compound  space group  case  functional  ionization energy [eV]
Ge2Si(001)  C2  12.1 Å film with H-terminated surfaces  WC  5.06